Computed values

Q: What does r²SCAN+rVV10 give for a (101)-oriented cristobalite-type phosphorus oxynitride surface in I2_12_12_1, no. 24?
A: The γ_surf is 1.53 J/m2.

Task: estimate the r2SCAN meta-GGA result for Zr2TiRh3 in Immm, no. 71.
Answer: average volume per atom 17.0 A^3/atom